DFT results

PET-OMAD-S (machine-learned potential) gives TaBa2As3 (space group Cmcm, orthorhombic) (remark: doubtful: it relaxed to a cell whose proportions differ from the given one's by over 8%) a lowest optical phonon at the zone centre (negative if imaginary) of 51.55 cm⁻¹.

DFT-PBEsol gives Ta4ZrC5 (space group I4/mmm, tetragonal) a lowest optical phonon at the zone centre (negative if imaginary) of 99.42 cm⁻¹.

PET-OMAD-S (machine-learned potential) predicts that Mo4W5Ta (space group P4/mmm, tetragonal) has a lowest optical phonon at the zone centre (negative if imaginary) of 52.04 cm⁻¹.

DFT-PBEsol predicts that ZrHfCN (space group I-4m2, tetragonal) has a lowest optical phonon at the zone centre (negative if imaginary) of 159.6 cm⁻¹.

DFT-PBEsol predicts that SnCoTi (space group Pnma, orthorhombic) has a lowest optical phonon at the zone centre (negative if imaginary) of 61.63 cm⁻¹.

DFT-PBEsol predicts that GaHf2N (space group P6_3/mmc, hexagonal) has a lowest optical phonon at the zone centre (negative if imaginary) of 57.69 cm⁻¹.

PET-OMat-S (machine-learned potential) gives Hf2N2Se (space group P63/mmc) a lowest optical phonon at the zone centre (negative if imaginary) of 52.13 cm⁻¹.

EAM (force field) gives AlAgZr (space group I4mm, tetragonal) a lowest optical phonon at the zone centre (negative if imaginary) of 108.5 cm⁻¹.

PET-OMat-S (machine-learned potential) predicts that LaPdCuSn2 (space group P21/m) has a lowest optical phonon at the zone centre (negative if imaginary) of 29.85 cm⁻¹.

DFT-PBEsol gives InCu3Ag (space group P-1, triclinic) a lowest optical phonon at the zone centre (negative if imaginary) of 64.66 cm⁻¹.

PET-OMAD-S (machine-learned potential) gives Pd5Pt2 (space group C2/m, monoclinic) a lowest optical phonon at the zone centre (negative if imaginary) of 90.68 cm⁻¹.

DFT-PBEsol predicts that Ti3PN (space group Cmcm) has a lowest optical phonon at the zone centre (negative if imaginary) of 188.9 cm⁻¹.